{"compound": "single Ag atom on free-standing graphene with a divacancy, 4 rim atoms replaced by N and O in turn", "method": "RPBE on r²SCAN+rVV10 geometries", "remark": "the same calculation in r2SCAN+rVV10 missed its lab check", "binding energy (at its deepest site, against the free atom, positive if bound) [eV]": 0.23, "energy relative to the free atom (at the transition state for passing through) [eV]": 1.26, "energy relative to an adatom on the pristine sheet (at its deepest site) [eV]": -0.47, "energy relative to an adatom on the pristine sheet (at the transition state for passing through) [eV]": 1.02}
{"compound": "Al adatom on a free-standing 1H-WS2 monolayer containing a single top-layer S vacancy", "method": "rev-vdW-DF2 on r²SCAN+rVV10 geometries", "remark": "the same calculation in r2SCAN+rVV10 missed its lab check", "binding energy (at its deepest site, against the free atom, positive if bound) [eV]": 2.21, "energy relative to the free atom (at the transition state for passing through) [eV]": 2.67, "energy relative to an adatom on the pristine sheet (at its deepest site) [eV]": -1.17, "energy relative to an adatom on the pristine sheet (at the transition state for passing through) [eV]": 3.71}
{"compound": "one Pt atom on free-standing graphene with a six-atom hole (one ring) whose 6 rim atoms each carry one F", "method": "RPBE on r²SCAN+rVV10 geometries", "remark": "the same calculation in r2SCAN+rVV10 missed its lab check; a lower state that displaces an atom of the sheet isn't counted", "binding energy (at its deepest site, against the free atom, positive if bound) [eV]": 1.51, "energy relative to an adatom on the pristine sheet (at its deepest site) [eV]": -0.42}
{"compound": "aluminium", "space_group": "Fm-3m", "system": "complex formed by two interstitial hydrogen atoms, 108-site supercell, 4.00 Å apart, sharing no host neighbours, each H beside 4 Al", "method": "RPBE on rescaled r²SCAN geometries", "remark": "not checked against measurements; takes r2SCAN's k-mesh correction, which is too large for this functional", "binding energy (positive if they attract) [eV]": -0.001}